double perovskite barium manganese tungstate, start: HSE06 by G₀W₀@HSE06 -> G₀W₀(HSE06) fundamental gap 3.96 eV, spin-conserving Eg^dir (G0W0/HSE06) 3.96 eV, spin splitting of the conduction band edge (HSE06+G0W0) 0.00 eV, VBM spin splitting (G0W0, HSE06 starting point) 0.00 eV